Simulation summary

amino-functionalized (001) facet of monoclinic-phase HfO2, carrying 3.8 NH2 bridges and 3.8 OH bridges per nm², C atom (bonded to 2 H, C and S) of intact adsorbed EtSH, θ = 0.95 nm⁻²; HSE06 ΔSCF on r2SCAN+rVV10 geometries (remark: not checked against measurements; the surface is metastable, as it has a lower form); core-level C 1s binding-energy shift (relative to C bonded to 2 H, C and S in gaseous EtSH) -0.82 eV
amorphous InGaZnO4 bearing 6.9 OH groups per square nanometer, C atom (in CH3; bonded to 3 H, and to Ga of the surface) of reacted AlMe3 (split into C2H6Al (on O) and CH3 (on Ga)), θ = 0.86 nm⁻²; HSE06 ΔSCF on r2SCAN+rVV10 geometries (remark: not checked against measurements; one small patch, and a learned potential made the glass; the surface is metastable, as it has a lower form; other products may be lower); C 1s binding energy shift relative to C bonded to 3 H and Al in gas-phase trimethylaluminum -0.92 eV
uncovered (111) face of copper, C atom (bonded to 2 F and C, and to Cu of the surface; one of 2 alike) of intact adsorbed C2F4, θ = 1.14 nm⁻²; r2SCAN ΔSCF on r2SCAN+rVV10 geometries (remark: not checked against measurements); C 1s core-level shift (CLS) referenced to C with 2 F and one C as neighbors in the free C2F4 molecule, with the surface's pre-adsorption work function added -4.75 eV; initial-state component of the C 1s binding-energy shift with respect to C bonded to 2 F and another C in the free C2F4 molecule (vacuum-referenced by adding the adsorbate-free surface's work function) -0.96 eV; final-state term of the C 1s CLS (ref. C bound to 2 F and C in C2F4 gas, adsorbate-free surface WF added) -3.79 eV
uncovered (111) face of iridium, C atom (bonded to H and 2 C, and to 2 Ir of the surface; C-C 1.47 to 1.51 Å, C-surface Ir 2.21 to 2.54 Å) of intact adsorbed CoCp2, θ = 0.98 nm⁻²; PBEsol ΔSCF on r2SCAN+rVV10 geometries (remark: not checked against measurements; partly dissociated, with a bond stretched by over 18%); C 1s BE shift from C with 4 bonded H neighbors in CH4 vapor (WF of the adsorbate-free surface added) -0.79 eV
uncovered (0001) face of ruthenium, C atom (bonded to 2 H, C and Ru; one of 2 alike) of intact adsorbed tricarbonyl(2,3-dimethylbutadiene)ruthenium, θ = 0.99 nm⁻²; PBEsol ΔSCF on r2SCAN+rVV10 geometries (remark: not checked against measurements; at best metastable, as a reacted form is lower; a charge-transfer final state, so the main line may lie higher); core-level C 1s binding-energy shift (relative to C bonded to 2 H, C and Ru in gaseous Ru(dmbd)(CO)3, after adding the adsorbate-free surface's work function) -0.97 eV
GaAs(110) (clean surface), C atom (in CH3; bonded to 3 H, and to Ga of the surface) of reacted GaMe3 (split into C2H6Ga (on As) and CH3 (on Ga)), θ = 0.74 nm⁻²; HSE06 ΔSCF on r2SCAN+rVV10 geometries (remark: not checked against measurements; other products may be lower); shift in carbon 1s binding energy from that of carbon bonded to 3 H and Ga in trimethylgallium vapour -1.58 eV
dehydrated amorphous SiO2 surface exposing strained silicon atoms and bearing 1.4 free OH groups per square nanometer, C atom (in C3H6O; bonded to O and 2 C, and to O of the surface) of reacted acetone (inserted into a surface Si-O bond), θ = 0.69 nm⁻²; PBEsol ΔSCF on r2SCAN+rVV10 geometries (remark: not checked against measurements; one small patch, and a learned potential made the glass; the surface is metastable, as it has a lower form; other products may be lower); core-level C 1s binding-energy shift (relative to C bonded to O and 2 C in gaseous acetone) 0.38 eV
amorphous Al2O3 bearing 7.2 OH groups per square nanometer, C atom (in C12H33HfN4; bonded to 3 H and N; one of 4 alike) of reacted Hf(NEtMe)4 (turned into C12H33HfN4 (with H from the slab, on O)), θ = 0.45 nm⁻²; PBEsol ΔSCF on r2SCAN+rVV10 geometries (remark: not checked against measurements; one small patch, and a learned potential made the glass; the surface is metastable, as it has a lower form; other products may be lower); C 1s binding energy shift vs. C bound to 3 H and N in gaseous TEMAH -0.18 eV
bare Mo(110), C atom (bonded to H and 2 C, and to Mo of the surface; C-C 1.45 Å, C-surface Mo 2.20 Å; one of 3 alike) of intact adsorbed aniline, coverage 0.89 per nm²; r2SCAN ΔSCF on r2SCAN+rVV10 geometries (remark: not checked against measurements); work-function-corrected C 1s binding-energy shift (φ of the adsorbate-free surface added) relative to C bonded to H and 2 C in the free aniline molecule, with bonds of 1.39 and 1.40 Å to heavy atoms -0.94 eV; initial-state part of the C 1s shift (relative to C bonded to H and 2 C in gaseous aniline, 1.39 and 1.40 Å from its heavy neighbours, after adding the adsorbate-free surface's work function) 1.75 eV; final-state (screening) part of the C 1s shift (relative to C bonded to H and 2 C in gaseous aniline, 1.39 and 1.40 Å from its heavy neighbours, after adding the adsorbate-free surface's work function) -2.69 eV
NiAl(110) (clean surface), C atom (in CF2; bonded to 2 F, and to Ni of the surface) of reacted CF3 (split into CF2 (on Ni) and F (on Al)), θ = 1.08 nm⁻²; PBEsol ΔSCF on r2SCAN+rVV10 geometries (remark: not checked against measurements; other products may be lower); C 1s BE shift from C with 4 bonded H neighbors in CH4 vapor (WF of the adsorbate-free surface added) 1.33 eV
TiN(100) (clean surface), C atom (bonded to H and 2 N; C-N 1.33 to 1.35 Å) of intact adsorbed 1,2,4-triazole, θ = 0.86 nm⁻²; RPBE ΔSCF on r2SCAN+rVV10 geometries (remark: not checked against measurements); core-level C 1s binding-energy shift (relative to C bonded to H and 2 N in gaseous triazole, 1.32 and 1.36 Å from its heavy neighbours, after adding the adsorbate-free surface's work function) -2.97 eV
hydrogen-passivated Si(100)-2×1 surface with a single H on every dimer atom, C atom (in C6H15O3Si; bonded to 3 H and C; one of 3 alike) of the adsorbed product of the step Si-H* + Si(OEt)4 → Si-Si(OEt)3* + EtOH, θ = 0.85 nm⁻²; PBEsol ΔSCF on r2SCAN+rVV10 geometries (remark: not checked against measurements; the product may have lower forms); core-level C 1s binding-energy shift (relative to C bonded to 3 H and C in gaseous Si(OEt)4) -0.65 eV
zinc-blende SiGe (F-43m), carbon dopant on a silicon site, an ordered alloy, charge 0, atom: C with 4 Ge at 2.10 Å, part of the defect; PBEsol ΔSCF on r2SCAN geometries (remark: such values missed their lab check; metastable, as the same atoms form a lower defect; one k-point can split like atoms by about 0.3 eV; less sure, as charge may have moved towards the hole); C 1s binding energy minus that of interstitial carbon in charge state 0 2.22 eV
baddeleyite (ZrO2), carbon dopant on an oxygen site neighboring hydrogen at an interstitial site, charge +1, on the O site with 3 Zr at 2.05 to 2.16 Å, atom: C with 1 H at 1.09 Å, 1 O at 1.50 Å and 3 Zr at 2.20 to 2.83 Å, part of the defect; HSE06 ΔSCF on r2SCAN geometries (remark: such values missed their lab check); C 1s binding energy minus that of interstitial carbon in charge state +4 -8.94 eV
SiO2 on the {0001} faces of 4H-SiC (structural model 2), C atom (bonded to 4 Si at 1.74 to 1.84 Å; 2.2 Å from the defect's centre; 1.8 Å into the 4H-SiC from the interface at the Si face (0001) of 4H-SiC) at a C dangling bond (backed by three Si, a C adatom over a second-layer C) (charge 0; spin moment 1 μB; 0.4 Å into the amorphous SiO2 from the interface at the Si face (0001) of 4H-SiC) in a stack; HSE06 ΔSCF (remark: atoms' shifts narrowly missed their lab check; one small model of the interface; the mean of any spin-split line); C 1s core-level shift relative to the same atom in the defect-free structure 0.26 eV
TiSi2(001) (Strukturbericht C54, clean surface), C atom (bonded to H and 2 C; one of 2 alike) of intact adsorbed MgCp2, θ = 0.64 nm⁻²; RPBE ΔSCF on r2SCAN+rVV10 geometries (remark: not checked against measurements; the thin slab distorts; the surface is metastable, as it has a lower form; partly dissociated, with a bond stretched by over 18%); core-level C 1s binding-energy shift (relative to C bonded to H, 2 C and Mg in gaseous MgCp2, after adding the adsorbate-free surface's work function) -2.00 eV